First-principles data

compound	space group	system	theory	remark	result
otherwise clean Si(001)-2×1 with an in-plane strain of −3.0%	-	reaction BH2* → BH* + H* (decomposition of an adsorbed fragment; the group's H moves to a surface Si atom that is three or more bonds from its site, and its B atom bonds to a surface Si atom that is two bonds from its site) at the two atoms of one dimer (Si-BH2 and Si-H), 2.22 nm² cell	RPBE//r2SCAN+rVV10	r2SCAN+rVV10 missed its lab check on barriers; a state with two lone dangling bonds may have a lower, spin-polarized form; the surface rearranged as it relaxed	forward activation energy 1.72 eV; ΔE‡_rev 1.85 eV
5-layer stack of BN in Ab Bc Ca Ac Ca stacking	-	sites lettered from the bottom, anions in capitals	r2SCAN+rVV10	-	interlayer distance between the facing atomic planes of layers 1 and 2 from the bottom 3.277 Å; interlayer distance between the facing atomic planes of layers 2 and 3 from the bottom 3.265 Å; interlayer distance between the facing atomic planes of layers 3 and 4 from the bottom 3.273 Å; interlayer distance between the facing atomic planes of layers 4 and 5 from the bottom 3.285 Å
anatase TiO2	I41/amd	Ni on Ti's site, in the growth that favours it most, with chemical potentials relative to the elements of -1.38 eV for Ni and -7.8 eV for Ti	r2SCAN with HSE06 band edges	not checked against measurements	energy of defect formation with the Fermi level at the gap centre 1.92 eV
CH3-functionalized a-SiO2 with 4.1 Si-CH3 sites per nm²	-	C atom (in C5H8O2; bonded to O and 3 C; C-O 1.40 Å, C-C 1.50 to 1.52 Å) of reacted acetylacetone (enol) (turned into C6H11O2 (with CH3 from the slab, on Si)), coverage 0.69 per nm²	r2SCAN ΔSCF on r2SCAN+rVV10 geometries	not checked against measurements; one small patch, and a learned potential made the glass; other products may be lower	C 1s binding energy shift vs. gas-phase acetylacetone (reference C bonded to O and 2 C, bond lengths to non-H atoms 1.25, 1.43 and 1.50 Å) -1.81 eV; initial-state part of the C 1s shift (relative to C bonded to O and 2 C in gaseous Hacac, 1.25, 1.43 and 1.50 Å from its heavy neighbours) -1.04 eV; final-state (screening) part of the C 1s shift (relative to C bonded to O and 2 C in gaseous Hacac, 1.25, 1.43 and 1.50 Å from its heavy neighbours) -0.77 eV
aluminum nitride	P6_3mc, #186	lattice N atom given an initial recoil energy, wurtzite structure, bonded to 4 Al, 192-atom cell at 0 K, kicked along [-0.37 1 -0.63 0.32], 20° from pointing at a bonded neighbour, on a line that passes 0.7 Å from the Al atom 1.8 Å ahead	r2SCAN molecular dynamics	-	peak kinetic energy of any non-PKA atom (39.1 eV recoil) 15.6 eV; peak kinetic energy of any non-PKA atom (42.8 eV recoil) 16.9 eV
indium gallium zinc oxide	R3m, #160	B replacing Ga, ordered model, neutral	DFT (r2SCAN)	-	off-center displacement of B 0.45 Å
the gas-phase dissociative ionization e⁻ + Mo(CO)5(PMe3) → Mo(CO)4(PMe3) + CO⁺ + 2 e⁻	-	-	B2GP-PLYP-D3(BJ)//ωB97X-D3(BJ)	not checked against measurements	minimum energy thermochemically required for the reaction at 0 K 15.84 eV
β-Ga2O3	C2/m	interstitial Ti, with the pure elements as reservoirs	hybrid DFT (HSE06)	a lower state may be missing; a hybrid suits this metal reservoir poorly; not checked against measurements	energy of defect formation with the Fermi level at the gap centre -3.43 eV; ground-state defect charge for E_F − E_V = E_g/2 4 e; E_form at the VBM (q = +4) -11.88 eV; E_form at the VBM (q = +3) -9.01 eV; E_form at the VBM (q = +2) -5.30 eV
α-germanium selenide	Pnma, #62	Ga replacing Ge, with the pure elements as reservoirs	rev-vdW-DF2 with HSE06 band edges	not checked against measurements	energy of defect formation with the Fermi level at the gap centre -0.06 eV; ground-state defect charge for E_F − E_V = E_g/2 -1 e
Rh3 Si2 Y1	Imma, #74	r2SCAN structure, axes c < a < b	LAK + Boltzmann transport with a constant mean free path	the same calculation in r2SCAN missed its lab check; a component's sign depends on the scattering that is assumed; so anisotropic that a polycrystal's value can lie far from the mean	ordinary Hall coefficient R_0 at 295 K in a weak field parallel to a (negative for electron-like carriers) -3.14 ×10⁻¹⁰ m³/C; ordinary low-field Hall coefficient R_H for B ∥ b at 295 K (negative for electrons) 25.5 ×10⁻¹⁰ m³/C; 295 K low-field ordinary Hall coefficient (B along c, electrons negative, holes positive) 30.2 ×10⁻¹⁰ m³/C; ordinary Hall effect (OHE) coefficient averaged over orientations at 295 K (weak field, negative for electrons) 17.5 ×10⁻¹⁰ m³/C
pseudomorphic Cu/Pt(100)	-	-	r2SCAN+rVV10	this method missed its lab check on wetting	formation energy per atom of monolayer 1 relative to the unstrained bulk metal (negative = wetting) -0.38 eV; difference in surface energy between the 1 ML-covered and clean substrate, film atoms referenced to the bulk metal -0.80 J/m²; E_b(1 ML) = (E_slab + N E_atom − E_ML/slab)/N 4.52 eV; energy per atom to bury the first monolayer beneath the top substrate layer 0.06 eV
Ru	P63/mmc	Os on Ru's site at the prismatic ⟨a⟩ edge dislocation, Burgers vector 1/3⟨11-20⟩, line along [0001], glide plane (1-100), one defect per 8.5 Å of line	r2SCAN on PBEsol geometries	this method missed its lab check in other metals	binding energy to the dislocation (positive = attractive) 0.04 eV
Cl-atom loss on electron ionization of gaseous SnCl2 (products: SnCl⁺ + Cl + 2 e⁻)	-	-	PBE0-D3(BJ)//ωB97X-D3(BJ)	not checked against measurements	minimum energy thermochemically required for the reaction at 0 K 11.11 eV
TaN	P-6m2	WC-type structure, under a constant hydrostatic pressure of 8 GPa, in tension along [2-1-10], other stresses relaxed, stress and strain counted from the hydrostatic state	DFT (r2SCAN)	-	transverse strain perpendicular to the loading direction and to [0001] at 27.5% tensile strain -10.1 %
gaseous P(OMe)3	-	name: trimethoxyphosphine	B2GP-PLYP-D3(BJ)//ωB97X-D3(BJ)	not checked against measurements	vertical IE 9.11 eV; adiabatic ionization energy 7.98 eV
monoclinic hafnia	P2_1/c, #14	Cu at an interstitial site, net spin 1 μB at charge 0 and 0 μB at charge -1	HISS	one charge is never the lowest (negative U); such barriers missed their lab check, and real ones can be far lower	classical electron capture barrier at charge 0 from the configuration coordinate diagram 0.00 eV; E_b (Marcus), electron capture, q = 0 0.00 eV
clean Si(001)-2×1, with its top layer of Sb	-	reaction Ga (adatom) + Sb (top layer) → Ga (top layer) + Sb (adatom) (incorporation of an adatom), 2.36 nm² cell	RPBE//r2SCAN+rVV10	not checked against measurements	incorporation energy (negative if favourable) 0.08 eV
polar Pca2₁ phase of ZrO2 with 6.25 cat.% Y and 6.25 cat.% Nb	-	(001) film at -2% biaxial strain, one quasi-random Zr28Y2Nb2O64 cell, uniform polarization reversal with the polar and spacer layers swapping roles	DFT (r2SCAN)	the same calculation in r2SCAN+rVV10 missed its lab check; real films switch at far lower fields	theoretical intrinsic coercivity from the steepest slope of the polarization-reversal path, forward 9.0 MV/cm; E_c,int from the path's maximum slope, backward direction 9.9 MV/cm
tetragonal (P42/nmc) Hf0.5Zr0.5O2	-	clamped to the polar phase's (001) plane at -2% biaxial strain, in its own lowest orientation, one quasi-random Hf16Zr16O64 cell	r2SCAN+rVV10	-	Bader charge of Hf (average) 2.74 e; Bader charge of Zr (average) 2.69 e; Bader charge of O (average) -1.36 e
SiH2OC(CF3)(CHC(CF3)(O)) on Ir(211)	-	-	rev-vdW-DF2	a pose with a barely broken bond is lower; some starts fell apart, so it may be short-lived	Bader net charge Q_ads -0.13 e; work function change upon adsorption at one adsorbate per 1.82 nm² 0.23 eV; top harmonic vibrational frequency of the adsorbed species 3062 cm^-1
C11b WSi2 (314) twin boundary	-	-	r2SCAN + Landauer transport	this method missed its lab check on pure metals' clean boundaries; may not be converged; sensitive to the cell, as the crystal has few channels	specific resistance 7.86 fΩ m²; average electron reflection coefficient 53.9 %; Landauer conductance divided by cross-sectional area 0.06852 ×10¹⁵ S/m²
amorphous SiO2 on rutile SnO2(101)	-	O atom (bonded to 3 Sn at 2.05 to 2.06 Å; 5.7 Å into the rutile SnO2 from the interface) in a stack	HSE06 ΔSCF	atoms' shifts narrowly missed their lab check; one small model of the interface	core-level O 1s binding-energy shift (relative to the mean line inside the rutile SnO2) 0.12 eV
loss of CH3 from Al(CH3)2Cl* to give Al(CH3)Cl* + CH3* on Al-terminated θ-CuAl2(001) already covered by 6.8 CH3 per nm²	-	1.46 nm² cell	harmonic transition-state theory on r2SCAN+rVV10//rev-vdW-DF2	the same calculation in rev-vdW-DF2 missed its lab check on clean surfaces' barriers; the surface itself rearranges; the layer rearranges into a higher form than its reference, and a lower one may exist; may be too fast, as any rise to the separated fragments isn't counted	log10 of the forward rate coefficient in s⁻¹ at 200 °C -0.2; log10 of the forward rate coefficient in s⁻¹ at 300 °C 1.6; log10 of the forward rate coefficient in s⁻¹ at 400 °C 2.8; base-10 logarithm of the reaction probability per incident gas molecule at 300 °C, if not blocked by the layer -10.5
CH3CH2OH + O → CH3CH2O + OH reaction with all species adsorbed on W(110)	-	-	harmonic transition-state theory on optB88-vdW//rev-vdW-DF2	the same calculation in rev-vdW-DF2 missed its lab check on barriers; a lower minimum lies just before the saddle	log10 of the site-normalized forward rate constant in s⁻¹ at unit coverages, 200 °C 10.3; log10 of the site-normalized forward rate constant in s⁻¹ at unit coverages, 300 °C 10.6; log10 of the site-normalized forward rate constant in s⁻¹ at unit coverages, 400 °C 10.8